Computed values

HSE06 hybrid DFT gives a neutral As-on-Sb antisite in In7As5Sb2 (I-4m2) (28-atom cell, from the pure elements) (remark: doubtful: it includes the strain energy of another functional's geometry) a formation energy of -0.3 eV. r2SCAN+D3(BJ) predicts that potassium copper iridium hydride (K₂CuIrH₆) (P-3m1) has a mean electron effective mass of 0.73 m_e. r2SCAN+SOC predicts that the (010) facet of Pt₅AgZn₆ intermetallic (Cmmm) (film 18.0 angstroms in thickness) has a computed band gap of 0.0 eV. rVV10 gives Pt₃SSe₃Te₂ (Cm) a density of states within about 0.4 eV of the Fermi level of 0.302 states/eV per atom. r2SCAN+rVV10 gives the (110) facet of Ta₅Ru intermetallic (C2/m) (film 9.2 angstroms in thickness) a work function of 3.9 eV. WC gives the (110) surface of LaPtAuGa2 (P4/nmm) (4.4 Å film) (remark: doubtful: it includes the strain energy of another functional's geometry) a surface energy of 1.3 J/m2. r2SCAN meta-GGA gives a neutral Ti-on-Ta antisite in TiTa2NbC4 (P4/mmm) (32-atom cell) a density of states within about 0.4 eV of the Fermi level of 0.303 states/eV per atom. DFT (PBEsol) predicts that a cadmium atom occupying a tin lattice site in Mn₃Sn intermetallic (P6₃/mmc) (1 out of 6) has a lattice constant a of 5.367 Å, a lattice constant c of 4.236 Å, a mean distance from the doped site to its 12 nearest neighbours of 2.703 Å and a change in volume per atom of -0.253 %. PET-MAD-S 1.6+D3(BJ) (machine-learned potential) gives ordered In₀.₂₅Al₀.₇₅As₀.₇₅Sb₀.₂₅ (Cm) (remark: without LO-TO splitting) a highest zone-center phonon frequency of 367 cm-1. optB88-vdW gives Li8SO3 (Pm-3m) (remark: doubtful: the cell and its end members may not have kept one structure) an energy of mixing from Li2S and Li2O in the Fm-3m structure of 107.1 meV/atom. EV93 gives the (110) facet of magnesium nickel hydride (MgNi₂H₃) (Cmce) (film 8.0 angstroms in thickness) a work function of 3.5 eV. r2SCAN meta-GGA predicts that Zn₂SiF₈(001) (C2/m) (film 8.5 angstroms in thickness) has an electron affinity of 3.3 eV. r2SCAN+rVV10 predicts that W substituting for Sc in ScCo (Pm-3m) (1 in 16) (remark: doubtful) has a substitution energy of 0.5 eV. DFT-LDA gives a neutral chlorine-on-iodine antisite (site 1 of 2) in ordered TiCl₁.₅I₁.₅ (Amm2) (32 atoms/cell) a density of states within about 0.4 eV of the Fermi level of 0.971 states/eV per atom, a net spin moment of the cell of 0.000 μB and a largest spin moment on one atom of 0.000 μB. HSE06 hybrid DFT predicts that a cadmium atom occupying a gallium lattice site in LaAuGa₂Al₄ intermetallic (P4/mmm) (1 out of 8) has a substitution energy of 0.6 eV. DFT (PBEsol) gives Ir substituting for Ge (10-fold site) in Nb5Ge3 (Fmmm) (1 in 12) (remark: doubtful) a substitution energy of 0.8 eV. DFT (PBEsol) gives Au substituting for Co in TaCoCuAl (P4mm) (1 in 8) a density of states within about 0.4 eV of the Fermi level of 0.648 states/eV per atom. DFT (PBEsol) gives the (010) surface of CdZn4Se3Te2 (Imm2) (8.4 Å film) a surface energy of 0.3 J/m2. r2SCAN meta-GGA predicts that Sc₄HfCu₅ intermetallic (P4/mmm) has a formation energy of -0.2 eV/atom. HSE06 hybrid DFT predicts that Cd₂OSe (I-42d) has a formation energy of -0.8 eV/atom. SevenNet-l3i5 (machine-learned potential) predicts that a neutral molybdenum-on-palladium antisite in Ti₂MoPd intermetallic (Fm-3m) (32-atom cell, chemical potentials of the pure elements) has a formation energy of 0.7 eV. r2SCAN meta-GGA gives the (110) facet of AgCu₅ intermetallic (Amm2) (film 4.4 angstroms in thickness) a surface energy of 1.5 J/m2. HSE06 hybrid DFT predicts that indium titanium oxide (InTiO₂) (C2/m) has a density of states within about 0.4 eV of the Fermi level of 0.437 states/eV per atom. HSE06 hybrid DFT gives SrVZnF6 (P312) a largest spin moment on one atom of 2.450 μB.